[r²SCAN] Ag2ZnSnS4 (space group I-42m): fixed-lattice dE_VBM/dT at room temperature = -0.02 meV/K, shift of the valence band top due to zero-point vibrations in a fixed cell = 32 meV, phonon-induced shift of the valence band top at room temperature in a fixed cell = 16 meV
[r²SCAN] orthorhombic AgCd₂GaS₄ (space group Pmn2₁): fixed-lattice dE_VBM/dT at room temperature = 0.16 meV/K, shift of the valence band top due to zero-point vibrations in a fixed cell = 56 meV, phonon-induced shift of the valence band top at room temperature in a fixed cell = 81 meV